Computed values

formula & case & functional & remark & ΔE_ads before reaction (negative if bound) [eV] & overall reaction energy, separated reactants to separated products [eV] \\
\hline
Si(111) terminated with one H per outermost Si atom & etch step (*Si)GeCl3 + H(g) → *Si• + GeHCl3(g) (H• breaking the last Ge-Si back bond, from the Ge side), 1.15 nm² cell & rev-vdW-DF2//r2SCAN+rVV10 & not checked against measurements & -0.04 & -0.56 \\